First-principles data

## IrMg$_6$Pd$_2$ in P$\bar{3}$m1, neutral Mg vacancy defect (next to 3 Ir, 7 Mg and 4 Pd), 36 atoms per supercell
HSE06 hybrid DFT results
density of states N(E) averaged over approximately E$_F$ ± 0.4 eV: 0.303 states/eV per atom

## Ca$_2$O$_7$Ru$_2$ in I4$_1$/amd, P substituting for O (next to 2 Ru), substituted fraction x = 1/28
HSE06 hybrid DFT results
remark: doubtful: the cell isn't fully relaxed
density of states N(E) averaged over approximately E$_F$ ± 0.4 eV: 0.312 states/eV per atom

## A15 Cr$_3$Ir
MS2 results
density of states N(E) averaged over approximately E$_F$ ± 0.4 eV: 1.299 states/eV per atom

## AlNb$_2$Ru$_4$Ti in R$\bar{3}$m, neutral Ti vacancy defect, 32 atoms per supercell
HSE06 hybrid DFT results
density of states N(E) averaged over approximately E$_F$ ± 0.4 eV: 0.092 states/eV per atom

## BaO$_3$Ta in Pm$\bar{3}$m
PBEsol+U results
density of states N(E) averaged over approximately E$_F$ ± 0.4 eV: 0.231 states/eV per atom

## Co$_4$NbRu in F$\bar{4}$3m, Ir substituting for Co, substituted fraction x = 1/16
r2SCAN+rVV10 results
density of states N(E) averaged over approximately E$_F$ ± 0.4 eV: 0.918 states/eV per atom
spin polarization around the Fermi energy: -49.58 %
total magnetization of the cell: 29.56 μ_B
largest atomic spin magnetic moment: 1.934 μ_B

## MoPd$_2$ in I4/mmm
r2SCAN meta-GGA results
density of states N(E) averaged over approximately E$_F$ ± 0.4 eV: 0.715 states/eV per atom

## GaRu$_2$Sc$_4$Sn in R$\bar{3}$m
HSEsol results
density of states N(E) averaged over approximately E$_F$ ± 0.4 eV: 0.392 states/eV per atom

## ordered Mg$_{0.75}$Zn$_{0.25}$Ga in P$\bar{1}$
BEEF-vdW results
density of states N(E) averaged over approximately E$_F$ ± 0.4 eV: 0.362 states/eV per atom

## ordered Ta$_{0.5}$Nb$_{0.5}$WSe$_4$ in P3m1, neutral Se vacancy defect (site 1 of 8), 36 atoms per supercell
r2SCAN+rVV10 results
density of states N(E) averaged over approximately E$_F$ ± 0.4 eV: 0.292 states/eV per atom

## AgCu$_4$Dy in F$\bar{4}$3m, In substituting for Ag, substituted fraction x = 1/4
HSE06 hybrid DFT results
remark: doubtful: the cells may be in different spin or electronic states, so their differences needn't come from the stated change
density of states N(E) averaged over approximately E$_F$ ± 0.4 eV: 0.365 states/eV per atom
spin polarization around the Fermi energy: -3.55 %
total magnetization of the cell: 20.41 μ_B
largest atomic spin magnetic moment: 5.046 μ_B

## AgAl$_3$Ge$_2$La$_3$ in P31m, neutral Ag-on-Al antisite defect, 27 atoms per supercell
DFT (PBEsol) results
density of states N(E) averaged over approximately E$_F$ ± 0.4 eV: 0.473 states/eV per atom